oxygen interstitial (O_i) in a-InGaZnO4 quenched at a rate of 270 K/ps, at a site where it rests at charge 0 as a peroxide ion, with O bonded to In at 2.16 Å, In at 2.19 Å, Zn at 2.37 Å, and O bonded to Zn at 1.96 Å, Zn at 2.06 Å; HSE06 (relaxed in HSE06) (remark: a learned potential made the glass; not checked against measurements, and a related check on crystals missed; the RPA puts such levels lower in energy; one site in one model); transition level (2-/0) below Ec: 0.93 eV